CH2NC(CH3)NC/Ru(0001) adsorption system
functional: rev-vdW-DF2
remark: this method missed its lab check
ΔE_f (vs. CH4(g), NH3(g), H2(g)): 3.95 eV

V_O defect in amorphous InGaZnO4 with a low density of 5.24 g/cm³, mean over sites, Fermi level at the conduction band minimum, against ½O2
functional: r2SCAN
remark: a learned potential made the glass; not checked against measurements
formation energy of the defect in the +2 charge state: 3.57 eV
formation energy of the defect in the 0 charge state: 3.60 eV

(O2)_i in amorphous In–Ga–Zn–O (In:Ga:Zn = 1:3:6), at a site beside a void where it rests at charge 0 as a triplet O2 molecule, with O bonded to no metal, and O bonded to no metal, Fermi level at the conduction band minimum, against O2 gas
functional: r2SCAN
remark: a learned potential made the glass; not checked against measurements, and a related check on crystals missed; without dispersion; one site in one model; includes a lasting rearrangement of the glass
formation energy of the defect in the -2 charge state: -1.35 eV

atomic O adsorbed on Mo(110) precovered with 1.7 (Cp) per nm², 1.75 nm² cell
functional: r2SCAN+rVV10//rev-vdW-DF2
remark: the same calculation in rev-vdW-DF2 missed its lab check on clean surfaces
formation energy with H2O(g) and H2(g) as reference states: -1.94 eV

CHCHCCH adsorbed on Ir(211)
functional: r2SCAN+rVV10//rev-vdW-DF2
remark: the same calculation in rev-vdW-DF2 missed its lab check
formation energy with CH4(g) and H2(g) as reference states: 3.42 eV

cyclo[CCHCHCHCH] adsorbed on Rh(111) precovered with 4.0 CO per nm², 1.01 nm² cell
functional: RPBE//rev-vdW-DF2
remark: the same calculation in rev-vdW-DF2 missed its lab check on clean surfaces
formation energy with CH4(g) and H2(g) as reference states: 6.67 eV
ΔE_ads relative to the clean surface (positive = weaker adsorption): 0.01 eV

SiHOCH(CH3)2 adsorbed on Si-terminated C49-TiSi2(021) (axes a < c < b)
functional: optB88-vdW//rev-vdW-DF2
remark: the same calculation in rev-vdW-DF2 missed its lab check; the surface itself rearranges
formation energy relative to CH4(g), H2O(g), SiH4(g) and H2(g): 0.55 eV

CH3CC adsorbed on Si-terminated CoSi2(111)
functional: optB88-vdW//rev-vdW-DF2
remark: the same calculation in rev-vdW-DF2 missed its lab check
formation energy with CH4(g) and H2(g) as reference states: 3.64 eV

nitrogen-on-oxygen substitutional defect in amorphous indium-gallium-zinc oxide (In:Ga:Zn molar ratio of 5:1:3), at an O site originally bonded to Zn at 2.10 Å, In at 2.10 Å, In at 2.12 Å, In at 2.33 Å, Fermi level at the conduction band minimum, against ½N2 and ½O2
functional: r2SCAN
remark: a learned potential made the glass; not checked against measurements, and a related check on crystals missed; a single hole may be bound too weakly; one site in one model
formation energy of the defect in the 0 charge state: 4.96 eV

adsorbed Rh(CO) on the Si-terminated (011) surface of MnP-type RhSi (axis convention b < a < c)
functional: RPBE//rev-vdW-DF2
remark: the same calculation in rev-vdW-DF2 missed its lab check
formation energy relative to Rh(s), CH4(g), H2O(g) and H2(g): 1.51 eV

O interstitial in an amorphous Ga-Zn mixed oxide (Ga:Zn = 1:5 by moles of metal), at a site where it rests at charge 0 as a peroxide ion, with O bonded to Ga at 1.93 Å, Zn at 2.03 Å, Zn at 2.18 Å, and O bonded to Zn at 2.07 Å, Ga at 2.25 Å, Fermi level at the conduction band minimum, against ½O2
functional: DD-PBE0
remark: a learned potential made the glass; not checked against measurements, and a related check on crystals missed; a single hole may be bound too weakly; one site in one model
formation energy of the defect in the -1 charge state: -0.44 eV

oxygen interstitial in a-Ga2O3, at a site where it rests at charge 0 as a peroxide ion, with O bonded to Ga at 1.95 Å, Ga at 1.97 Å, and O bonded to Ga at 1.91 Å, Ga at 2.03 Å, Fermi level at the conduction band minimum, against ½O2
functional: HSE06 (relaxed in HSE06)
remark: a learned potential made the glass; not checked against measurements, and a related check on crystals missed; one site in one model
formation energy of the defect in the 0 charge state: 1.01 eV
formation energy of the defect in the -1 charge state: -0.34 eV
formation energy of the defect in the -2 charge state: -2.23 eV

acac adsorbed on Al/Ni-terminated NiAl(110) precovered with 6.4 O per nm², 0.94 nm² cell, acac: acetylacetonate
functional: optB88-vdW//rev-vdW-DF2
remark: the same calculation in rev-vdW-DF2 missed its lab check on clean surfaces; the search may have missed a lower arrangement of the layer
ΔE_f (vs. CH4(g), H2O(g), H2(g)): 3.24 eV
ΔE_ads relative to the clean surface (positive = weaker adsorption): -0.46 eV

tmm adsorbed on Cu(111), tmm: trimethylenemethane
functional: optB88-vdW//rev-vdW-DF2
remark: the same calculation in rev-vdW-DF2 missed its lab check
formation energy with CH4(g) and H2(g) as reference states: 3.98 eV

SiHI adsorbed on Mo/Si-terminated tetragonal MoSi2(110)
functional: rev-vdW-DF2
remark: this method missed its lab check; some starts fell apart, so it may be short-lived
ΔE_f (vs. SiH4(g), HI(g), H2(g)): -2.03 eV